Computed values

According to LAK on r2SCAN geometries, an O atom (bonded to 4 In; 3.54 Å from the defect) at interstitial H (charge -1; as a hydroxyl; nearest metals In at 2.7 Å, In at 2.7 Å, In at 2.8 Å, In at 3.0 Å and In at 3.1 Å) in amorphous In2O3 (remark: such values missed their lab check; a learned potential made the glass; it may ionize in a larger cell; metals trap two of the electrons, and in HSE06 such forms are almost never as stable as charge +1) has an oxygen-17 quadrupolar coupling C_Q of 2.16 MHz.
According to r2SCAN, an O atom (bonded to 4 In; 2.78 Å from the defect) at interstitial H (charge -1; as H on metal; nearest metals Ga at 1.7 Å, In at 1.8 Å, Zn at 2.7 Å, In at 3.2 Å and In at 3.3 Å) in amorphous In-Ga-Zn-O (In:Ga:Zn = 3:1:1) (remark: such values missed their lab check; a learned potential made the glass; usually not the lowest form at this charge) has an oxygen-17 quadrupolar coupling C_Q of -3.37 MHz and a quadrupolar asymmetry parameter η_Q of 0.80.
According to r2SCAN, an O atom (bonded to 4 In; 2.67 Å from the defect) at an O vacancy holding one H (charge +1; as H on metal; the missing O was bonded to 3 In and 1 Zn; nearest metals In at 2.0 Å, Zn at 2.5 Å, In at 2.6 Å, In at 2.8 Å and In at 3.0 Å) in amorphous In-Zn oxide (In:Zn = 5:1) (remark: such values missed their lab check; a learned potential made the glass) has an oxygen-17 quadrupolar coupling C_Q of -2.42 MHz and a quadrupolar asymmetry parameter η_Q of 0.69.
According to r2SCAN, an O atom (bonded to 3 Ga; 2.42 Å from the defect) at an O vacancy holding two H (charge 0; as two H on metals; the missing O was bonded to 1 In, 1 Ga and 1 Zn; nearest metals Zn at 2.6 Å, In at 2.6 Å, Ga at 2.7 Å, Zn at 2.9 Å and Zn at 3.2 Å) in underdense amorphous InGaZnO₄ of density 5.53 g/cm³ (remark: such values missed their lab check; a learned potential made the glass; the sign means little, as η is near 1) has an oxygen-17 quadrupolar coupling C_Q of 4.58 MHz and a quadrupolar asymmetry parameter η_Q of 0.94.
At the r2SCAN level, an O atom (bonded to 2 In and 1 Ga; to 2 In, 1 Ga and 1 Zn without the defect; 2.80 Å from the defect) at an O vacancy holding two H (charge 0; as two H on metals; the missing O was bonded to 3 In and 1 Ga; nearest metals Ga at 1.9 Å, In at 2.3 Å, In at 2.6 Å, In at 2.6 Å and Ga at 3.3 Å) in amorphous In-Ga-Zn-O (In:Ga:Zn = 2:1:2) (remark: such values missed their lab check; a learned potential made the glass) shows an oxygen-17 quadrupolar coupling C_Q of 3.42 MHz and a quadrupolar asymmetry parameter η_Q of 0.24.
At the r2SCAN level, an O atom (bonded to 1 Ga and 2 Zn; 3.21 Å from the defect) at interstitial H (charge +1; as a hydroxyl; nearest metals Ga at 2.5 Å, Zn at 2.6 Å, In at 2.7 Å, Zn at 2.8 Å and In at 3.0 Å) in amorphous In-Ga-Zn oxide (In:Ga:Zn = 2:1:1) (remark: such values missed their lab check; a learned potential made the glass; includes a lasting rearrangement of the glass) shows an oxygen-17 quadrupolar coupling C_Q of 3.94 MHz and a quadrupolar asymmetry parameter η_Q of 0.80.
At the LAK on r2SCAN geometries level, an O atom (bonded to 3 In; 2.77 Å from the defect) at an O vacancy holding one H (charge -1; as H on metal; the missing O was bonded to 3 In; nearest metals In at 2.1 Å, In at 2.2 Å, In at 2.4 Å, Ga at 2.9 Å and In at 3.5 Å) in amorphous In-Ga-Zn-O (In:Ga:Zn = 10:1:1) (remark: such values missed their lab check; a learned potential made the glass; it may ionize in a larger cell; metals trap two of the electrons, and in HSE06 such forms are almost never as stable as charge +1; includes a lasting rearrangement of the glass) shows an oxygen-17 quadrupolar coupling C_Q of 4.98 MHz.
According to r2SCAN with semicore states, an O atom (bonded to 2 In and 1 Ga at 1.93 to 2.17 Å) in amorphous In-Ga-Zn-O (In:Ga:Zn = 2:2:1) (defect-free, quenched sample 6) (remark: such values missed their lab check; a learned potential made the glass) has an oxygen-17 quadrupolar coupling C_Q of 4.96 MHz.
At the r2SCAN level, an O atom (bonded to 2 In and 1 Ga; 2.43 Å from the defect) at an O vacancy holding one H (charge -1; as H on metal; the missing O was bonded to 2 In, 1 Ga and 1 Zn; nearest metals Zn at 1.9 Å, Ga at 2.0 Å, In at 2.1 Å, In at 2.4 Å and Ga at 3.4 Å) in amorphous In-Ga-Zn oxide (In:Ga:Zn = 3:1:2) (remark: such values missed their lab check; a learned potential made the glass; it may ionize in a larger cell; metals trap two of the electrons, and in HSE06 such forms are almost never as stable as charge +1) shows an oxygen-17 quadrupolar coupling C_Q of 5.19 MHz and a quadrupolar asymmetry parameter η_Q of 0.27.
According to HSE06 on r2SCAN geometries, an O atom (of a hydroxyl; neighbours Ga at 1.89 Å (which has 4 O), Ga at 2.19 Å (5 O); H at 0.999 Å; 1.0 Å from the defect) at an O vacancy holding two H (charge +2; as one H on metal and a hydroxyl; the missing O was bonded to 1 In, 2 Ga and 1 Zn; nearest metals Ga at 1.7 Å, Ga at 2.2 Å, In at 2.4 Å, Zn at 2.5 Å and Zn at 3.6 Å) in amorphous In-Ga-Zn-O (In:Ga:Zn = 1:2:1) (remark: such values missed their lab check; a learned potential made the glass) has an oxygen-17 quadrupolar coupling C_Q of 5.43 MHz and a quadrupolar asymmetry parameter η_Q of 0.52.
At the HSE06 on r2SCAN geometries level, an O atom (bonded to 2 Ga and 1 Zn at 1.83 to 1.96 Å) in amorphous GaZnO_x (Ga/Zn = 1/2) (defect-free, quenched sample 2) (remark: such values missed their lab check; a learned potential made the glass) shows an oxygen-17 quadrupolar coupling C_Q of 6.04 MHz.
According to r2SCAN, an O atom (bonded to 1 In and 3 Zn; 3.26 Å from the defect) at an O vacancy (charge 0; the missing O was bonded to 1 In, 1 Ga and 1 Zn; nearest metals Ga at 1.4 Å, In at 1.8 Å, Zn at 2.5 Å, In at 3.5 Å and In at 3.5 Å) in amorphous In-Ga-Zn-O (In:Ga:Zn = 1:1:4) (remark: such values missed their lab check; a learned potential made the glass; the sign means little, as η is near 1) has an oxygen-17 quadrupolar coupling C_Q of 1.45 MHz and a quadrupolar asymmetry parameter η_Q of 0.99.
According to HSE06 on r2SCAN geometries, an O atom (bonded to 2 In and 1 Zn; to 1 In and 2 Zn without the defect; 3.42 Å from the defect) at interstitial H (charge -1; as a hydroxyl; nearest metals Zn at 2.6 Å, In at 2.6 Å, Zn at 3.0 Å, In at 3.0 Å and In at 3.2 Å) in amorphous In-Ga-Zn-O (In:Ga:Zn = 5:1:3) (remark: such values missed their lab check; a learned potential made the glass; it may ionize in a larger cell; metals trap two of the electrons, and in HSE06 such forms are almost never as stable as charge +1; includes a lasting rearrangement of the glass) has an oxygen-17 quadrupolar coupling C_Q of 4.39 MHz.
At the r2SCAN level, an O atom (bonded to 1 In, 1 Ga and 2 Zn; to 1 Ga and 2 Zn without the defect; 3.04 Å from the defect) at an O vacancy (charge 0; the missing O was bonded to 1 In and 2 Zn; nearest metals Zn at 1.6 Å, Zn at 1.7 Å, In at 1.9 Å, Zn at 3.0 Å and Zn at 3.0 Å) in amorphous In-Ga-Zn oxide (In:Ga:Zn = 1:3:6) (remark: such values missed their lab check; a learned potential made the glass) shows an oxygen-17 quadrupolar coupling C_Q of -2.36 MHz and a quadrupolar asymmetry parameter η_Q of 0.89.
At the r2SCAN level, an O atom (of a hydroxyl; neighbours Zn at 2.10 Å (which has 5 O), In at 2.30 Å (5 O), In at 2.47 Å (6 O), In at 2.58 Å (6 O); H at 0.975 Å; 0.97 Å from the defect) at interstitial H (charge -1; as a hydroxyl; nearest metals Zn at 2.3 Å, Ga at 2.5 Å, In at 2.7 Å, In at 2.7 Å and In at 2.7 Å) in amorphous In-Ga-Zn-O (In:Ga:Zn = 3:2:1) (remark: such values missed their lab check; a learned potential made the glass; it may ionize in a larger cell; metals trap two of the electrons, and in HSE06 such forms are almost never as stable as charge +1; includes a lasting rearrangement of the glass) shows an oxygen-17 quadrupolar coupling C_Q of -6.04 MHz and a quadrupolar asymmetry parameter η_Q of 0.26.
At the HSE06 on r2SCAN geometries level, an O atom (bonded to 3 Ga; 2.80 Å from the defect) at interstitial H (charge +1; as a hydroxyl; nearest metals Ga at 2.3 Å, Ga at 2.6 Å, Ga at 2.7 Å, Ga at 2.8 Å and Ga at 2.9 Å) in glassy Ga₂O₃ (remark: such values missed their lab check; a learned potential made the glass; includes a lasting rearrangement of the glass) shows an oxygen-17 quadrupolar coupling C_Q of 6.53 MHz.